DFT results

[r2SCAN+U] Mn2 O6 Rh1 in C2/m: formation energy = -1.54 eV/atom